{"formula": "3C-SiC", "sg": "F4̄3m", "case": "C-site Rh, net charge +1 per defect, number density 1 x 10^20/cm^3, scattering by free charge carriers excluded", "xc": "PBEsol (partly with r2SCAN force constants) + T-matrix and Boltzmann transport", "remark": "the same calculation in r2SCAN missed its lab check on dopants that give free carriers; from a small supercell, whose images affect the defect strongly", "avg. phonon-defect scattering rate (ΔM only, f = 2 THz) [ns⁻¹]": 1.0, "avg. phonon-defect scattering rate (ΔM only, f = 3 THz) [ns⁻¹]": 8.2, "avg. phonon-defect scattering rate (ΔM only, f = 4 THz) [ns⁻¹]": 59, "avg. phonon-defect scattering rate (ΔM only, f = 6 THz) [ns⁻¹]": 270, "avg. phonon-defect scattering rate (ΔM only, f = 8 THz) [ns⁻¹]": 80, "avg. phonon-defect scattering rate (ΔM only, f = 12 THz) [ns⁻¹]": 82}
{"formula": "monoclinic Ga₂O₃", "case": "Ga-site Ca, q = -1 defects on Ga(oct) sites at 1E20/cm³, excl. free-carrier scattering", "xc": "r2SCAN + T-matrix and Boltzmann transport", "remark": "this method missed its lab check on dopants that give free carriers; the longest shear waves are probably too slow", "avg. phonon-defect scattering rate (ΔM only, f = 1 THz) [ns⁻¹]": 0.014}